| Compound | Space group | System | Theory | Result |
|---|---|---|---|---|
| Nb2WCN2 | Amm2 | - | PBEsol | a-axis length 2.848 angstrom; cell length b 2.935 angstrom; lattice parameter c 15.21 angstrom |
| Li2AuAlAs2(11-20) surface | R3m, rhombohedral | 6.4 Å thick film | MACE-MPA-0 (machine-learned potential) | specific surface energy 0.31 J/m2 |